| formula | space group | case | theory | remark | result |
|---|---|---|---|---|---|
| (100) Au6PdMg surface | I4/mmm, #139 | 4.0 Å thick | GGA-PBEsol | - | D(E) averaged from about 0.2 eV below to about 0.2 eV above EF 0.458 states/eV per atom |
| (110) L21 InCu2Y surface | - | 4.6 Å thick | PET-OMat-S (machine-learned potential) | - | surface energy 1.08 J m-2 |
| BiIn3Te4 | I4/mmm, #139 | - | PET-MAD-S 1.6 (machine-learned potential) | without LO-TO splitting | top zone-centre optical mode 99 cm⁻¹ |
| VCrTlI6 | P312, #149 | - | MACE-MPA-0 (machine-learned potential) | - | atomic volume 40.0 Å³/atom |
| TiPdNi2Ge2 | P4mm | Ga substituting for Ge (next to 4 Ni, 4 Pd and 1 Ti), 1 in 8 | optB88-vdW | - | D(E) averaged from about 0.4 eV below to about 0.4 eV above EF 0.917 states/eV per atom; total magnetization of the cell 0.027 μB; highest spin moment of any atom 0.003 μB |
| FeRh2Sn | I4/mmm | (100) surface, 6.1 Å film | HSE | doubtful: it includes the strain energy of another functional's geometry | surface energy 1.81 J m-2 |
| Zr3HfN4O2 | Amm2, #38 | - | r²SCAN | - | ΔEf -2.44 eV per atom |
| (110) RhAgCs2F6 surface | Fm-3m, #225 | 9.3 Å thick | HSE | - | calculated band gap 2.89 eV |
| KYRuH6 | F-43m | Ba substituting for K, 1 in 8 | r²SCAN | doubtful: the moment doesn't fit the electron count, so bands are partly filled on this k-mesh | total magnetization of the cell 0.778 μB; highest spin moment of any atom 0.037 μB |
| Ti2CaO4 | Cmcm, #63 | Ba_{Ca}, x_Ba = 25% | MGGAC | - | D(E) averaged from about 0.4 eV below to about 0.4 eV above EF 0.394 states/eV per atom |
| Y2IrNiAl | Imm2 | (100) surface, 6.2 Å film | HSE | - | work function 3.29 eV |
| In4Cu2Au | C2/m, #12 | - | HISS | - | calculated band gap 0.00 eV |